Computed values

- S2Se4Zr3 (C2/m), nanosheet, 1-layer: LDA E_vac − E_CBM 5.43 eV
- β-AuTi3 (Pm-3n): LDA density of states N(E) averaged over approximately EF ± 0.4 eV 1.128 states/eV per atom
- Mo3Se5Te3W (Pm), neutral W antisite on the Te site (WTe) (site 3 of 3), 24-atom supercell: TASK net spin magnetisation per cell 2 μB, maximum local spin moment 1.459 μB
- SnSSe (C2/c), sheet, 1 layer: r2SCAN+rVV10 computed smallest direct gap 1.608 eV
- N2ScY (C2), neutral Sc vacancy (VSc) (site 3 of 3), 36-site supercell, all Δμ = 0 relative to the elemental phases: LDA (remark: doubtful: it includes the strain energy of another functional's geometry) formation enthalpy 9.20 eV
- PtAgF6 (R-3), neutral Pt-on-Ag antisite, 32-atom cell, from the pure elements: SCAN+rVV10 (remark: doubtful: it includes the strain energy of another functional's geometry) formation enthalpy 1.12 eV
- chalcopyrite magnesium silicon diphosphide, Ca-on-Mg substitution (CaMg), sublattice concentration 1/10: HSE06 (remark: doubtful: it includes the strain energy of another functional's geometry) substitution energy E_sub -0.22 eV
- TaNbAgS4, neutral Nb vacancy in a sheet, 28-atom cell: r2SCAN density of states N(E) averaged over approximately EF ± 0.4 eV 0.452 states/eV per atom